Computed values

orthorhombic Sc$_{2}$Pt$_{5}$Zn (100) surface (space group No. 55), 5.6 Å film
functional: GGA-PBEsol
electronic density of states near the Fermi level (within about 0.2 eV): 0.428 states/eV per atom

cubic MnCoPtAl (space group No. 216)
functional: GAM
electronic density of states near the Fermi level (within about 0.2 eV): 0.272 states/eV per atom
Fermi velocity averaged over the Fermi surface: 6.671 10⁵ m/s
spin polarization around the Fermi energy: 47.66 %
highest spin moment of any atom: 3.640 Bohr magnetons

Zr2InAl (space group I-4m2), (100) surface, 8.3 Å film
functional: HSE12s
electronic density of states near the Fermi level (within about 0.2 eV): 0.661 states/eV per atom

ordered ZrS0.5Se0.5Te (space group Pm), 2D sheet, 1-layer
functional: rVV10
electronic density of states near the Fermi level (within about 0.2 eV): 0.224 states/eV per atom

Ru$_{2}$Co$_{2}$NiSi$_{10}$, thin film exposing the (110) face, about 9 Å thick (on the ordered crystal's own axes), with Ir for the outermost Co
functional: r2SCAN meta-GGA
electronic density of states near the Fermi level (within about 0.2 eV): 0.310 states/eV per atom

rhombohedral MnIr$_{2}$Al$_{4}$ (space group No. 166)
functional: r2SCAN meta-GGA
electronic density of states near the Fermi level (within about 0.2 eV): 0.262 states/eV per atom
spin polarization around the Fermi energy: -27.93 %
highest spin moment of any atom: 3.612 Bohr magnetons

orthorhombic Mn$_{2}$Fe$_{2}$Co (010) surface (space group No. 69), 5.9 Å film
functional: GGA-PBEsol
remark: doubtful
electronic density of states near the Fermi level (within about 0.2 eV): 1.290 states/eV per atom
spin polarization around the Fermi energy: 10.83 %
highest spin moment of any atom: 2.806 Bohr magnetons

tetragonal Ag$_{9}$Cu (101) surface (space group No. 83), 13.5 Å film
functional: HSE06 hybrid DFT
remark: doubtful: the k-mesh, or the interpolation on it, may be too coarse
electronic density of states near the Fermi level (within about 0.2 eV): 0.253 states/eV per atom

Fe4CoAl2 (space group R-3m)
functional: GGA-PBEsol
electronic density of states near the Fermi level (within about 0.2 eV): 0.887 states/eV per atom
spin polarization around the Fermi energy: 16.61 %
modulus of rigidity (Hill average): 95.61 GPa
modulus of elasticity (Hill average): 243.6 GPa
elastic stiffness c11: 352.3 GPa
elastic stiffness c12: 107.5 GPa

tetragonal ZrNi$_{2}$Cu (100) surface (space group No. 139), 3.8 Å film
functional: HSE06 hybrid DFT
electronic density of states near the Fermi level (within about 0.2 eV): 0.595 states/eV per atom

CrP2, (100) film, about 7 Å thick
functional: BEEF-vdW
electronic density of states near the Fermi level (within about 0.2 eV): 0.574 states/eV per atom

orthorhombic Hf$_{3}$Pt$_{2}$PdZnIn$_{2}$ (010) surface (space group No. 38), 6.4 Å film
functional: GGA-PBEsol
electronic density of states near the Fermi level (within about 0.2 eV): 1.064 states/eV per atom

Sc3CoIn2 (space group P4/mmm), (110) surface, 4.5 Å film
functional: vdW-DF2
electronic density of states near the Fermi level (within about 0.2 eV): 0.884 states/eV per atom
highest spin moment of any atom: 0.004 Bohr magnetons

monoclinic Ti$_{8}$C$_{2}$N (001) surface (space group No. 12), 13.4 Å film
functional: AM05
electronic density of states near the Fermi level (within about 0.2 eV): 0.993 states/eV per atom

La2PdAl2 (space group C2/m), (001) surface, 9.2 Å film
functional: HISS
electronic density of states near the Fermi level (within about 0.2 eV): 0.768 states/eV per atom

LaCoPO, thin film exposing the (100) face, about 10 Å thick, with Y for the outermost La
functional: GGA-PBEsol
remark: doubtful
electronic density of states near the Fermi level (within about 0.2 eV): 0.295 states/eV per atom

rhombohedral Sc$_{4}$Ir$_{2}$Si (11$\bar{2}$0) surface (space group No. 166), 11.3 Å film
functional: GGA-PBEsol
electronic density of states near the Fermi level (within about 0.2 eV): 0.651 states/eV per atom

tetragonal ScRu$_{2}$P$_{2}$ (100) surface (space group No. 139), 6.0 Å film
functional: HSE06 hybrid DFT
electronic density of states near the Fermi level (within about 0.2 eV): 0.419 states/eV per atom

AlY (space group Pm-3m)
functional: GGA-PBEsol
electronic density of states near the Fermi level (within about 0.2 eV): 0.355 states/eV per atom
Fermi velocity averaged over the Fermi surface: 5.431 10⁵ m/s

orthorhombic Pd$_{2}$B (010) surface (space group No. 58), 10.2 Å film
functional: HSEsol
electronic density of states near the Fermi level (within about 0.2 eV): 0.208 states/eV per atom

V3Mo2Cr4 (space group P-3m1), (10-10) surface, 10.8 Å film
functional: r2SCAN meta-GGA
electronic density of states near the Fermi level (within about 0.2 eV): 0.789 states/eV per atom

monoclinic KOsOCl$_{4}$ (space group No. 12), two-dimensional (2D) nanosheet, 1 layer
functional: vdW-DF2
remark: doubtful
electronic density of states near the Fermi level (within about 0.2 eV): 1.136 states/eV per atom
highest spin moment of any atom: 0.002 Bohr magnetons

hexagonal TiSe (11$\bar{2}$0) surface (space group No. 187), 11.8 Å film
functional: optB86b-vdW
electronic density of states near the Fermi level (within about 0.2 eV): 0.638 states/eV per atom

YPt$_{2}$Sn, thin film exposing the (10$\bar{1}$0) face, about 12 Å thick, with Ni for the outermost Pt
functional: r2SCAN meta-GGA
electronic density of states near the Fermi level (within about 0.2 eV): 0.513 states/eV per atom

CaNi4Sb2 (space group I4/mcm), (101) surface, 13.5 Å film
functional: HSE06 hybrid DFT
electronic density of states near the Fermi level (within about 0.2 eV): 0.460 states/eV per atom

Sr$_{4}$Sb$_{2}$N, thin film exposing the (100) face, about 10 Å thick (on the ordered crystal's own axes), with Bi for the outermost Sb
functional: r2SCAN meta-GGA
electronic density of states near the Fermi level (within about 0.2 eV): 0.999 states/eV per atom

CrCo$_{3}$, thin film exposing the (0001) face, about 8 Å thick, with Ir for the outermost Co
functional: GGA-PBEsol
electronic density of states near the Fermi level (within about 0.2 eV): 1.169 states/eV per atom
spin polarization around the Fermi energy: 0.10 %

tetragonal V$_{3}$Mo$_{2}$Rh (space group No. 123)
functional: GGA-PBEsol
electronic density of states near the Fermi level (within about 0.2 eV): 0.829 states/eV per atom

Ag$_{8}$Cu, thin film exposing the (100) face, about 9 Å thick ({731} on the underlying cubic axes), with Zn for the outermost Ag
functional: WC
electronic density of states near the Fermi level (within about 0.2 eV): 0.264 states/eV per atom

hexagonal GdPdSb (10$\bar{1}$0) surface (space group No. 186), 15.8 Å film
functional: BEEF-vdW
electronic density of states near the Fermi level (within about 0.2 eV): 0.441 states/eV per atom
spin polarization around the Fermi energy: -25.92 %
highest spin moment of any atom: 6.773 Bohr magnetons

YMnSiN, thin film exposing the (100) face, about 7 Å thick (on the ordered crystal's own axes), with Ni for the outermost Mn
functional: HSE06 hybrid DFT
electronic density of states near the Fermi level (within about 0.2 eV): 0.226 states/eV per atom
spin polarization around the Fermi energy: 97.83 %
highest spin moment of any atom: 2.967 Bohr magnetons

orthorhombic Co$_{2}$PtNi$_{3}$ (010) surface (space group No. 38), 3.9 Å film
functional: GGA-PBEsol
electronic density of states near the Fermi level (within about 0.2 eV): 1.578 states/eV per atom
spin polarization around the Fermi energy: -76.11 %
highest spin moment of any atom: 2.018 Bohr magnetons